Calculations on P-6c2 BaTiSi3O9(0001) on Fm-3m K2O(111) with r²SCAN+rVV10 with HSE06 band edges yield a valence band offset E_v(film) − E_v(substrate) of -3.61 eV and a conduction band offset E_c(film) − E_c(substrate) of -1.76 eV.
Calculations on the Ir(111)/MgO(110) interface with r²SCAN+rVV10 (remark: this method failed a lab check: a work of adhesion's change between two substrates) yield a work of separation of 2.16 J/m^2, an adhesion energy W_ad (capped at twice the metal's surface energy) of 2.16 J/m^2 and an angle of contact of 105 °.